DFT results

1. Sc2Ag2HfZrS8 (space group C2/m): WC (remark: doubtful: it includes the strain energy of another functional's geometry) energy relative to the composition-weighted average of ScAgZrS4 and ScAgHfS4 in their Imma forms 0.044 meV atom⁻¹